At the PET-OMAD-S+D3(BJ) (machine-learned potential) level, Bi4SSe3Te2 (space group R3m) shows a lowest zone-center optical phonon frequency (negative if imaginary) of 23.94 cm^-1. According to PET-OMat-S (machine-learned potential), Mn3HgS4 (space group Pmm2) (remark: not the ground state) has a lowest zone-center optical phonon frequency (negative if imaginary) of 32.71 cm^-1. According to MACE-MPA-0 (machine-learned potential), Ir5NiSi6 (space group C2/m) has a lowest zone-center optical phonon frequency (negative if imaginary) of 25.00 cm^-1. At the PBEsol+D3 level, MgHgSn₂P₄ (space group I4̄, #82) shows a lowest zone-center optical phonon frequency (negative if imaginary) of 55.14 cm^-1. At the SevenNet-l3i5 (machine-learned potential) level, MnPd2Co (space group I4/mmm) shows a lowest zone-center optical phonon frequency (negative if imaginary) of 88.25 cm^-1. At the DFT-PBEsol level, Au₃PS₄ (space group P4̄3m, #215) shows a lowest zone-center optical phonon frequency (negative if imaginary) of -26.92 cm^-1. According to DFT-PBEsol, BaSrAu₃Ge₄As (space group Pmm2, #25) has a lowest zone-center optical phonon frequency (negative if imaginary) of 41.81 cm^-1. According to SevenNet-l3i5+D3(BJ) (machine-learned potential), Sr₃Bi₂O₄Te₂ (space group R3̄m, #166) has a lowest zone-center optical phonon frequency (negative if imaginary) of 25.32 cm^-1. At the DFT-PBEsol level, W₂FePt₉ (space group P4/mmm, #123) shows a lowest zone-center optical phonon frequency (negative if imaginary) of 60.80 cm^-1. According to PET-OMat-S (machine-learned potential), Ti₄TaCrB₄ (space group P3m1, #156) has a lowest zone-center optical phonon frequency (negative if imaginary) of -56.34 cm^-1. At the DFT-PBEsol level, Sc₈Ge₄TeSe₃ (space group R3̄m, #166) shows a lowest zone-center optical phonon frequency (negative if imaginary) of 87.17 cm^-1. At the DFT-HSE06 level, TiVB6 (space group Cm) shows a lowest zone-center optical phonon frequency (negative if imaginary) of 336.8 cm^-1. According to DFT-HSE06, CoAgSn₆ (space group R3̄, #148) has a lowest zone-center optical phonon frequency (negative if imaginary) of 31.08 cm^-1. At the PET-MAD-S 1.6 (machine-learned potential) level, LaAg₂Pb₂ (space group I4/mmm, #139) shows a lowest zone-center optical phonon frequency (negative if imaginary) of -26.25 cm^-1. At the DFT-PBEsol level, AgZnAs (space group P6₃mc, #186) shows a lowest zone-center optical phonon frequency (negative if imaginary) of 28.53 cm^-1. According to EAM (force field), MoAg₄ (space group I4/mmm, #139) has a lowest zone-center optical phonon frequency (negative if imaginary) of 59.80 cm^-1.